Computed values

SevenNet-0 (machine-learned potential) gives a manganese-on-titanium substitution (Mn_Ti) in InNbTi2 [Fm-3m, cubic] (substitution level 1/16) a substitutional energy of 0.3 eV.